Calculations on calcite-type indium borate (-3% biaxial strain parallel to (10-10)) with DFT (PBEsol) yield a computed E_gap of 3.04 eV. Experiment gives unstrained InBO3 (calcite type, R-3c) a band gap of 5.3 eV (powder).